Compound  Symmetry  Method  Result
TaW3  Cmcm  r2SCAN  density of states at the Fermi energy including spin-orbit interaction 0.34 per eV per atom; spin-orbit-corrected cohesive energy E_coh 7.67 eV/atom
Au3Cd  I4/mmm  r2SCAN  density of states at the Fermi energy including spin-orbit interaction 0.25 per eV per atom
AgAu12In6  P-1  r2SCAN  density of states at the Fermi energy including spin-orbit interaction 0.34 per eV per atom
AgInSn  Ima2  r2SCAN  density of states at the Fermi energy including spin-orbit interaction 0.40 per eV per atom